Computed values

r2SCAN+U gives Nb6V3O11 (C2, no. 5) a magnetization M of 0.00 Bohr magnetons per atom. rev-vdW-DF2 gives hexagonal GST225 a magnetization M of 0.00 Bohr magnetons per atom. r2SCAN+rVV10 predicts that Tl2SeS (Fmmm) has a magnetization M of 0.00 Bohr magnetons per atom. HSE06 hybrid DFT gives MgTa2N4 (Cmcm, no. 63) a magnetization M of 0.00 Bohr magnetons per atom. r2SCAN+rVV10 gives Ba3GeTe5 (Pnma) a magnetization M of 0.00 Bohr magnetons per atom. r2SCAN+rVV10 gives InGaS2 (Pmn21) a magnetization M of 0.00 Bohr magnetons per atom. r2SCAN meta-GGA gives PdZn (Cmmm) a magnetization M of 0.00 Bohr magnetons per atom. r2SCAN meta-GGA gives MgIn5Ga (Pbcm, no. 57) a magnetization M of 0.00 Bohr magnetons per atom. r2SCAN meta-GGA gives BaRu2O4 (Pmmn, no. 59) (remark: the magnetic order is undecided) a magnetization M of 0.00 Bohr magnetons per atom. r2SCAN+U predicts that Cu2In2O5 (Pna2_1, no. 33) has a magnetization M of 0.00 Bohr magnetons per atom. DFT-LDA predicts that CoNi2Sb3 (R-3c, no. 167) has a magnetization M of 0.00 Bohr magnetons per atom. r2SCAN meta-GGA gives CaAlSiH (P3m1, no. 156) a magnetization M of 0.00 Bohr magnetons per atom. r2SCAN meta-GGA gives KNaBaGa2O2N2 (P2/m) a magnetization M of 0.00 Bohr magnetons per atom. r2SCAN meta-GGA gives SbBO3 (R-3c) a magnetization M of 0.00 Bohr magnetons per atom. r2SCAN meta-GGA gives MgPt2Be2 (P4/mbm) a magnetization M of 0.00 Bohr magnetons per atom. r2SCAN+U gives MgMn(BO3)2 (R-3) a magnetization M of 0.00 Bohr magnetons per atom. rev-vdW-DF2 predicts that SiCF8 (P-43m) has a magnetization M of 0.00 Bohr magnetons per atom. r2SCAN meta-GGA predicts that ordered Ga1.25Al1.75O4 (P6_3/mmc, no. 194) has a magnetization M of 0.00 Bohr magnetons per atom. r2SCAN meta-GGA predicts that bazirite (barium zirconium trisilicate) has a magnetization M of 0.00 Bohr magnetons per atom. r2SCAN meta-GGA predicts that BaCaPCl (R3m, no. 160) has a magnetization M of 0.00 Bohr magnetons per atom. r2SCAN+U gives FeRhO3 (C2/m, no. 12) a magnetization M of 0.00 Bohr magnetons per atom. r2SCAN meta-GGA gives cadmium aluminum oxide (R-3, no. 148) a magnetization M of 0.00 Bohr magnetons per atom. HSE06 hybrid DFT predicts that corundum-type gallium sesquioxide has a magnetization M of 0.00 Bohr magnetons per atom. r2SCAN+rVV10 gives In3Te (R-3m, no. 166) a magnetization M of 0.00 Bohr magnetons per atom.